hexagonal TiWCo₄ in #187, Sc-on-Ti substitution, 1 in every 6 substituted | SevenNet-0 (machine-learned potential) | ΔE_sub 0.3 eV
CsCrI3 in Pbcn, Te substituting for I (site 1 of 2), 1 in 24 | BLYP (remark: doubtful: it includes the strain energy of another functional's geometry) | ΔE_sub 0.9 eV
LaFI2, Bi substituting for La in a sheet, 1 in 9 | HSE06 | ΔE_sub 6.1 eV
monoclinic ordered In₀.₃₇₅Ga₀.₆₂₅As in #6, Cd-on-In substitution (site 1 of 3), 1 in every 6 substituted | HSE06 (remark: doubtful: it includes the strain energy of another functional's geometry) | ΔE_sub 1.2 eV
Na2BiSbO4 in C2, N substituting for O (3-fold site), 1 in 16 | r²SCAN | ΔE_sub 4.6 eV
hexagonal Ti₅Si₃, Rh-on-Ti substitution (8-fold site), 1 in every 20 substituted | PET-OMAD-S (machine-learned potential) | ΔE_sub -0.2 eV
cubic LaPd₇ in #225, Zr-on-La substitution, 1 in every 4 substituted | PBEsol | ΔE_sub -0.6 eV
L12 TiIr3 in Pm-3m, Hf substituting for Ti, 1 in 8 | MACE-MPA-0 (machine-learned potential) | ΔE_sub -0.1 eV
monoclinic ordered GaP₀.₈Sb₀.₂ in #8, Cd-on-Ga substitution (site 3 of 5), 1 in every 15 substituted | PBEsol | ΔE_sub 0.8 eV
Ni3Sn-type Ni₃In, Pd-on-Ni substitution, 1 in every 18 substituted | r²SCAN | ΔE_sub -0.3 eV
tetragonal MgAs₂ in #98, Ca-on-Mg substitution, 1 in every 8 substituted | PBEsol | ΔE_sub -0.7 eV
trigonal Ba₅Co₅O₁₄ in #164, C-on-O substitution (site 1 of 3), 1 in every 14 substituted | PBEsol (remark: doubtful) | ΔE_sub 5.3 eV
Ca3Cu2Mn2As4 in P-3m1, Zn substituting for As (3-fold site), 1 in 12 | r²SCAN | ΔE_sub 3.1 eV
tetragonal CoPt₄Ni₄ in #139, Fe-on-Ni substitution, 1 in every 12 substituted | PET-OMat-S (machine-learned potential) | ΔE_sub -0.5 eV
monoclinic MgCd₂ZnO₄ in #8, In-on-Mg substitution (site 1 of 2), 1 in every 4 substituted | PBEsol (remark: doubtful: it relaxed to a cell whose proportions differ from the given one's by over 8%) | ΔE_sub 2.3 eV
tetragonal ZrNbV₂Ge₂ in #99, Cr-on-Nb substitution, 1 in every 4 substituted | r²SCAN | ΔE_sub 1.5 eV
ScHf2Zr4Ti in P4/mmm, Pb substituting for Ti, 1 in 4 | r²SCAN | ΔE_sub -1.1 eV
rhombohedral Sb₂Se₂Te in #166, Lu-on-Sb substitution, 1 in every 14 substituted | r²SCAN (remark: doubtful: it includes the strain energy of another functional's geometry) | ΔE_sub -4.1 eV
Mn3Si4 in I4/mmm, Ge substituting for Si (next to 8 Mn and 6 Si), 1 in 20 | GAM (remark: doubtful: it includes the strain energy of another functional's geometry) | ΔE_sub 1.7 eV
tetragonal MgScZr₂C in #123, Si-on-C substitution, 1 in every 6 substituted | LDA (remark: doubtful: it includes the strain energy of another functional's geometry) | ΔE_sub 2.2 eV
tetragonal ordered In₀.₇₅Ga₀.₂₅As in #115, Sn-on-In substitution (site 3 of 3), 1 in every 12 substituted | r²SCAN (remark: doubtful) | ΔE_sub 1.1 eV
hexagonal MoSi₂C₃ in #186, N-on-C substitution (next to 3 Mo and 1 Si), 1 in every 24 substituted | OFR2 (remark: doubtful: it includes the strain energy of another functional's geometry) | ΔE_sub -1.5 eV
orthorhombic Ga₃Al₂B₃P₈ in #16, Si-on-Ga substitution (site 2 of 2), 1 in every 6 substituted | r2SCAN+D3(BJ) (remark: doubtful: it includes the strain energy of another functional's geometry) | ΔE_sub 1.2 eV
rhombohedral LaAlO₃, Ru-on-Al substitution, 1 in every 8 substituted | PBEsol | ΔE_sub 6.7 eV